Al(N(CH3)2)Cp adsorbed on Al/Cu-terminated θ-CuAl2(101) by rev-vdW-DF2 → longest Al-C bond length within the adsorbate 2.16 Å
Al(CH3)2Cl adsorbed on the mixed aluminum/iridium-terminated (110) face of IrAl already covered with 9.8 fluorine atoms per square nanometer, 1.02 nm² cell by rev-vdW-DF2 (remark: the surface itself rearranges; the layer rearranges into a higher form than its reference, and a lower one may exist; an adsorbed state may be short-lived; it may split as it lands; the layer has a lower arrangement that the search missed; the search may have missed a lower arrangement of the layer; may include a further rebuilding of the surface) → longest Al-C bond length within the adsorbate 2.44 Å, Al-Cl bond length within the adsorbate 2.67 Å